Calculated properties

SnAl₂GaLa₂ (P6̄m2, no. 187) by r²SCAN → mass per unit volume 5.591 g cm⁻³, ⟨d_NN⟩ 2.842 Å, cell parameter a 4.462 Å, unit cell dimension c 8.961 Å, ⟨d⟩ from the Sn site to its 3 NNs 2.576 Å
Co₂Lu₂LaB₂O₃ (I4/mmm, no. 139) by r²SCAN → mass per unit volume 9.069 g cm⁻³, ⟨d_NN⟩ 2.056 Å, cell parameter a 3.496 Å, unit cell dimension c 20.27 Å, ⟨d⟩ from the Lu site to its 13 NNs 2.690 Å
Ga₂Al₂P₃As (P3m1, no. 156) by r²SCAN → mass per unit volume 3.578 g cm⁻³, ⟨d_NN⟩ 2.379 Å, cell parameter a 3.888 Å, unit cell dimension c 12.81 Å, ⟨d⟩ from the Al site to its 4 NNs 2.389 Å
BaMgC2N4 (R-3m) by PBEsol → mass per unit volume 3.337 g cm⁻³, ⟨d_NN⟩ 1.555 Å, cell parameter a 3.689 Å, unit cell dimension c 30.62 Å, ⟨d⟩ from the Ba site to its 6 NNs 2.666 Å
PdRu5Ge3 (Amm2) by PBEsol → mass per unit volume 10.74 g cm⁻³, ⟨d_NN⟩ 2.427 Å, cell parameter a 3.801 Å, length of lattice vector b 11.05 Å, unit cell dimension c 6.105 Å, d_avg (Ru site to first-shell neighbours) 2.656 Å
spinel Ni₂GeO₄, ε_[110] = +1.5%, uniaxial by HSE06 → mass per unit volume 6.021 g cm⁻³, ⟨d_NN⟩ 1.857 Å, shortest Ge–neighbor distance in the first coordination shell 1.776 Å, longest center-to-vertex distance in the Ge coordination polyhedron 1.779 Å, avg. transverse strain ε_T -0.449 %
Zn₂PdK₂Cl₈ (C2/m, no. 12) by PBEsol → mass per unit volume 2.710 g cm⁻³, ⟨d_NN⟩ 2.355 Å, cell parameter a 11.66 Å, length of lattice vector b 6.534 Å, unit cell dimension c 10.79 Å, cell angle beta (conventional cell) 116.8 °
Ga₆InSb₃As₄ (R3m, no. 160) by r²SCAN → mass per unit volume 5.420 g cm⁻³, ⟨d_NN⟩ 2.533 Å, cell parameter a 4.195 Å, unit cell dimension c 72.28 Å, ⟨d⟩ from the Sb site to its 4 NNs 2.645 Å
Hg₂SeTe (P4̄m2, no. 115) by r²SCAN → mass per unit volume 7.744 g cm⁻³, ⟨d_NN⟩ 2.740 Å
Sn₂ZnCdCs₄ (C2/m, no. 12) by PBEsol → mass per unit volume 4.585 g cm⁻³, ⟨d_NN⟩ 3.265 Å, cell parameter a 8.408 Å, length of lattice vector b 11.84 Å, unit cell dimension c 6.889 Å, cell angle beta (conventional cell) 90.64 °
CuP₂MoSe₆ (C2, no. 5) by r²SCAN+rVV10 → mass per unit volume 5.063 g cm⁻³, ⟨d_NN⟩ 2.276 Å, cell parameter a 6.257 Å, length of lattice vector b 10.92 Å, unit cell dimension c 6.968 Å, cell angle beta (conventional cell) 106.7 °
Ir₃SmB (Pm3̄m, no. 221), +0.75% isotropic strain within the (001) plane by PBEsol → mass per unit volume 16.27 g cm⁻³, ⟨d_NN⟩ 2.282 Å, shortest B–neighbor distance in the first coordination shell 2.095 Å, longest center-to-vertex distance in the B coordination polyhedron 2.120 Å, lattice strain perpendicular to the (001) planes -0.462 %
GaInAu₂S₄ (I4̄2m, no. 121) by r²SCAN → mass per unit volume 6.493 g cm⁻³, ⟨d_NN⟩ 2.379 Å, cell parameter a 5.563 Å, ⟨d⟩ from the Au site to its 4 NNs 2.500 Å
Al₅Cr (P6̄2m, no. 189) by PBEsol → mass per unit volume 3.532 g cm⁻³, ⟨d_NN⟩ 2.669 Å, cell parameter a 4.740 Å, unit cell dimension c 4.516 Å, ⟨d⟩ from the Cr site to its 12 NNs 2.726 Å
NaHSe (Cc, no. 9) by PBEsol → mass per unit volume 2.342 g cm⁻³, ⟨d_NN⟩ 1.962 Å, cell parameter a 5.834 Å, length of lattice vector b 6.580 Å, unit cell dimension c 7.633 Å, cell angle beta (conventional cell) 94.74 °
NiCo₂Mo₃ (P6̄m2, no. 187) by r²SCAN → mass per unit volume 9.778 g cm⁻³, ⟨d_NN⟩ 2.628 Å, cell parameter a 2.669 Å, unit cell dimension c 12.78 Å, ⟨d⟩ from the Co site to its 12 NNs 2.649 Å
NaLi₂Ba₃SbBi₂ (Cm, no. 8) by PBEsol → mass per unit volume 5.511 g cm⁻³, ⟨d_NN⟩ 3.258 Å, cell parameter a 16.42 Å, length of lattice vector b 10.02 Å, unit cell dimension c 8.323 Å, cell angle beta (conventional cell) 119.5 °
NbReVS₆ (Cm, no. 8) by rev-vdW-DF2 → mass per unit volume 5.468 g cm⁻³, ⟨d_NN⟩ 2.375 Å, cell parameter a 16.61 Å, length of lattice vector b 3.192 Å, unit cell dimension c 6.266 Å, cell angle beta (conventional cell) 107.3 °
Mg2PbO4 (C2/m) by r²SCAN → mass per unit volume 6.250 g cm⁻³, ⟨d_NN⟩ 1.997 Å, cell parameter a 11.13 Å, length of lattice vector b 3.264 Å, unit cell dimension c 5.146 Å, cell angle beta (conventional cell) 114.6 °
Cd₃In₄ (R3̄m, no. 166) by r²SCAN → mass per unit volume 7.398 g cm⁻³, ⟨d_NN⟩ 3.063 Å, cell parameter a 4.957 Å, unit cell dimension c 25.20 Å, ⟨d⟩ from the Cd site to its 6 NNs 3.063 Å
Cu6SbSn (P-6m2) by r²SCAN → mass per unit volume 9.044 g cm⁻³, ⟨d_NN⟩ 2.611 Å, cell parameter a 5.561 Å, unit cell dimension c 4.262 Å, ⟨d⟩ from the Sb site to its 12 NNs 2.767 Å
B1 GaSb by r²SCAN → mass per unit volume 6.721 g cm⁻³, ⟨d_NN⟩ 2.871 Å, cell parameter a 5.741 Å, ⟨d⟩ from the Sb site to its 6 NNs 2.871 Å [lab value: GaSb (F-43m): density 5.61 g/cm³ (300 K)]
GaInCu₂Pt₄ (P4/mmm, no. 123) by r²SCAN → mass per unit volume 15.43 g cm⁻³, ⟨d_NN⟩ 2.660 Å, cell parameter a 2.920 Å, unit cell dimension c 27.57 Å, ⟨d⟩ from the Cu site to its 12 NNs 2.742 Å
AlCdCoRh (F4̄3m, no. 216) by PBEsol → mass per unit volume 9.017 g cm⁻³, ⟨d_NN⟩ 2.622 Å, cell parameter a 6.054 Å, ⟨d⟩ from the Cd site to its 8 NNs 2.622 Å
RhNiKCl₆ (P3̄1c, no. 163) by PBEsol → mass per unit volume 3.068 g cm⁻³, ⟨d_NN⟩ 2.414 Å, cell parameter a 6.070 Å, unit cell dimension c 14.02 Å
Ag2MgSnS4 (Ama2) by r²SCAN → mass per unit volume 4.236 g cm⁻³, ⟨d_NN⟩ 2.443 Å, cell parameter a 8.264 Å, length of lattice vector b 8.223 Å, unit cell dimension c 11.24 Å, ⟨d⟩ from the Mg site to its 4 NNs 2.474 Å
LaH2Cl (R-3m) by r²SCAN+D3(BJ) → mass per unit volume 4.265 g cm⁻³, ⟨d_NN⟩ 2.480 Å, cell parameter a 3.992 Å, unit cell dimension c 29.86 Å, ⟨d⟩ from the Cl site to its 7 NNs 2.986 Å
Ir₃CoLa₂B₄C₂ (P4₂/nnm, no. 134) by r²SCAN → mass per unit volume 10.62 g cm⁻³, ⟨d_NN⟩ 1.946 Å, cell parameter a 5.418 Å, unit cell dimension c 10.45 Å
Bi₄Pt₃La₃ (I4̄3d, no. 220), +1% isotropic strain within the (001) plane by r²SCAN → mass per unit volume 11.31 g cm⁻³, ⟨d_NN⟩ 2.940 Å, shortest Bi–neighbor distance in the first coordination shell 2.858 Å, longest center-to-vertex distance in the Bi coordination polyhedron 2.879 Å, lattice strain perpendicular to the (001) planes -1.119 %
InZn₆SrBa (P3̄m1, no. 164), ordered P3̄m1 structure with 100% unlike-atom pairs by r²SCAN → mass per unit volume 6.127 g cm⁻³, ⟨d_NN⟩ 2.788 Å, cell parameter a 6.034 Å, unit cell dimension c 12.59 Å
CdS (P3m1) by r²SCAN → mass per unit volume 4.711 g cm⁻³, ⟨d_NN⟩ 2.548 Å, cell parameter a 4.162 Å, unit cell dimension c 67.89 Å, ⟨d⟩ from the Cd site to its 4 NNs 2.548 Å [lab value: CdS (phase not stated): density 4.82 g/cm³ (single crystal, hexagonal, class 6mm)]
AuAg₂TlS₂ (C2/c, no. 15) by r²SCAN → mass per unit volume 7.291 g cm⁻³, ⟨d_NN⟩ 2.528 Å, cell parameter a 10.04 Å, length of lattice vector b 6.002 Å, unit cell dimension c 10.30 Å, cell angle beta (conventional cell) 91.19 °